Computed values

Hf2ZrN2 (R3m, no. 160) was studied in GGA-PBEsol, where its electronic density of states near the Fermi level (within about 0.2 eV) equals 0.439 states/eV per atom.
AlSeCl7 (P1) was studied in HSE06+D3(BJ), where its computed VBM–CBM gap equals 4.15 eV.